| Compound | Case | Functional | Remark | E − E(bulk P42/mnm rutile + free H₂O) at 0 K [meV per cation] |
|---|---|---|---|---|
| freestanding rutile-type GeO₂ (P42/mnm) nanosheet with (100) faces and a thickness of 6 cation layers | 2×2 cell, with 3 H2O taken up on each face per 51 Å² cell | one-shot HSE06 on r2SCAN+rVV10 orbitals and geometries | not checked against measurements | 44.6 |